## Au6InSn3 intermetallic (Cmc2_1, no. 36)
PET-OMat-S (machine-learned potential) results
cell volume per atom: 22 Å3/atom